First-principles data

Formula & Symmetry & Case & Theory & Remark & ²⁹Si isotropic hyperfine coupling constant [MHz] & ²⁹Si dipolar hyperfine coupling T (A∥ = a$_{iso}$ + 2T) [MHz] \\
\hline
diamond cubic Si & Fd-3m & Ga on Si's site next to Ga on Si's site, charge -1, spin 1/2, about D3d symmetry, nucleus: Si with 4 Si at 2.36 Å, 4.39 Å from the atom with the most spin, mean of 6 alike & PBEsol on HSE06 geometries & the isotropic part lacks core polarization & 1.40 & -0.32 \\